Calculated properties

We ran r2SCAN on Ir₂La₃Si₄ (No. 12) and found that its La 5d electron count per atom (filled states) is 2.3, its band center ε_5d − EF of occupied La states is -2.53 eV, its La 4f electron count per atom (filled states) is 0.2, its band center ε_4f − EF of occupied La states is -1.82 eV, its Ir 5d electron count per atom (filled states) is 8.0 and its band center ε_5d − EF of occupied Ir states is -3.44 eV.